CH$_{2}$C(CH)N adsorbed on the Si-terminated CoSi$_{2}$(111) surface by rev-vdW-DF2 (remark: this method missed its lab check) → formation energy (against CH4(g), NH3(g) and H2(g)) 3.46 eV
CH$_{3}$C(CH$_{3}$)N/NiSi(111) with mixed Ni/Si termination by RPBE//rev-vdW-DF2 (remark: the same calculation in rev-vdW-DF2 missed its lab check) → formation energy (against CH4(g), NH3(g) and H2(g)) 2.98 eV